Q: What does r2SCAN meta-GGA give for AlPdLi2 (110) [F-43m, no. 216] (8.6-Å-thick slab) (remark: doubtful: it includes the strain energy of another functional's geometry)?
A: The surface energy is 1.0 J/m2.

Q: What does DFT (PBEsol) give for indium (10-10) [P63/mmc, no. 194] (14.5-Å-thick slab)?
A: The surface energy is 0.4 J/m2.
Measurements on In (I4/mmm) find a mean surface energy of 0.63 J/m² (generally measured just below melting point).

Q: What does DFT (PBE) give for the (11-20) surface of InGaNAs [P3m1] (5.6 Å film)?
A: The surface energy is 0.1 J/m2.

Q: What does DFT (PBE) give for dichromium carbide (10-10) [P-3m1, no. 164] (7.3-Å-thick slab) (remark: doubtful: it includes the strain energy of another functional's geometry)?
A: The surface energy is 3.1 J/m2.

Q: What does DFT (PBE) give for IrMn3 (0001) [P63/mmc, no. 194] (6.0-Å-thick slab) (remark: doubtful: it includes the strain energy of another functional's geometry)?
A: The surface energy is 2.9 J/m2.

Task: estimate the PET-OMat-S (machine-learned potential) result for CuCo (11-20) [P-6m2, no. 187] (6.1-Å-thick slab).
Answer: surface energy 2.0 J/m2

Task: estimate the vdW-DF-C09 result for body-centered cubic vanadium (110) (8.4-Å-thick slab).
Answer: surface energy 3.0 J/m2
Experimentally, V (bcc, Im-3m) has a mean surface energy of 2.5 J/m².

Q: What does DFT (PBEsol) give for Sn2GePb (11-20) [P3m1, no. 156] (9.0-Å-thick slab)?
A: The surface energy is 0.3 J/m2.

Task: estimate the BLYP result for C49 titanium disilicide (001) (3.6-Å-thick slab) (remark: doubtful: it includes the strain energy of another functional's geometry).
Answer: surface energy 1.2 J/m2

Task: estimate the DFT (PBE) result for ordered Hf0.2Zr0.8O2 (101) [I4/m, no. 87] (8.5-Å-thick slab) (remark: doubtful: it includes the strain energy of another functional's geometry).
Answer: surface energy 1.4 J/m2

Q: What does SCAN give for ordered Ga0.75Al0.25As (010) [Cm, no. 8] (6.1-Å-thick slab) (remark: doubtful: it includes the strain energy of another functional's geometry)?
A: The surface energy is 0.7 J/m2.

Task: estimate the MACE-MPA-0 (machine-learned potential) result for Mo3Nb2 (100) [C2/m, no. 12] (19.4-Å-thick slab).
Answer: surface energy 3.0 J/m2